First-principles data

Formula, Case, Theory, Remark, Electron affinity [eV]
S4Se2Sn3, sheet, PBEsol, -, 5.22
Ge2SeTe, "sheet, +3% uniaxial strain along a shortest lattice vector", HSE12s, doubtful, 3.69